Computed values

DFT (r2SCAN) predicts that AcAs2O6Cl (C2/c) has a shortest As–O distance of 1.63 angstrom, a shortest Ac–O distance of 2.47 angstrom and a shortest Ac–Cl distance of 2.89 angstrom.

hybrid DFT (HSE06) gives SrCrSn(PO4)3 (R-3) a calculated min. direct gap of 5.39 eV and a calculated band gap in the presence of spin-orbit coupling of 5.37 eV.

r²SCAN with spin–orbit coupling gives RbLuP2O7 (P21/c, monoclinic) a valence-band spin-splitting energy of 0.00 meV, a valence-band spin-splitting strength α_v of 0.00 eV Å, a spin-splitting energy ΔE (CB) of 0.00 meV and a SOC-induced spin-splitting parameter α (conduction band) of 0.00 eV Å.

r²SCAN+rVV10 shifted to the HSE06 gap gives Cs2AuBr7 (I4/mmm, tetragonal) a static index of refraction (electronic only) of 2.41, an optical permittivity ε_opt of 5.83, a real part of the complex refractive index at 589 nm of 3.35, a zero-frequency electronic birefringence Δn(0) of 0.240, an optical anisotropy Δn (589 nm) of 0.282 and an E_onset (direct absorption, α = 1/μm) of 2.00 eV.